- Sc₄Pt₂Ag [#166], (10-11) surface, 7.9-Å-thick slab: r2SCAN (remark: doubtful: it includes the strain energy of another functional's geometry) surface energy 1.49 J/m²
- CaLa₂Pd₂ [#127], (100) surface, 11.9-Å-thick slab: r2SCAN surface energy 0.91 J/m²